Computed values

- 3R-CuInO$_{2}$: r²SCAN+D3(BJ)+SOC electron effective mass 0.51 electron masses
- AlHf2NbO8 (I-4m2), -2.4% biaxial strain in the (001) plane, other dimensions held: DD-RSH-CAM onset of strong absorption (10 per μm) 6.737 eV, reflectance at 589 nm 10.40 %, refractive index at 589 nm 1.952, extinction coefficient at 589 nm 0.000, refractive index at 193 nm 2.388, extinction coefficient at 193 nm 0.087
- NiRu7 (P-6m2): DFT-PBEsol volume 13.0 Å³ per atom
- CaK$_{2}$I$_{4}$ (C2/m, No. 12): DFT-PBEsol hole mass (harmonic mean over directions) 0.906 m_e, shear modulus (Hill average) 6.84 GPa, Young's modulus (Hill average) 17.28 GPa, Poisson's ratio (Hill average) 0.263, longitudinal speed of sound in a polycrystal 2.414 km/s
- Hf$_{2}$FeSi (Cmcm, No. 63): MACE-MPA-0 (machine-learned potential) volume 16.2 Å³ per atom
- Sr2CuO2I (R-3m), -2.4% biaxial strain in the (0001) plane: hybrid DFT (HSE06) computed smallest direct gap 4.140 eV, energy relative to the unstrained cell 9.436 meV/atom, mean in-plane stress, positive in tension -2.633 GPa
- Au2C2N2TeSe (P3m1): DFT-PBEsol formation energy 0.55 eV per atom
- AgCd (Pm-3m), +2.25% biaxial strain in the (001) plane, other dimensions held: DFT-PBEsol lowest optical phonon at the zone centre (negative if imaginary) 120.4 cm⁻¹